Calculated properties

According to r²SCAN molecular dynamics, the recoil ejection of SiHCl2 from the surface of hydrogen-terminated silicon (111) surface (one H per topmost atom) after uptake of 5.2 HCl per square nanometer (recoil: 4.954 eV to whole SiHCl2, direction: outward normal, surface attachment: 1 Si-Si bond, depth of group's Si below highest atom: 2.82 Å, cell: 1.15 nm², temperature: 0 K, one trajectory) has a force pulling the SiHCl2 back (at 346.19 fs) of 0.02 eV/Å and a force pulling the SiHCl2 back (at 477.92 fs) of 0.02 eV/Å.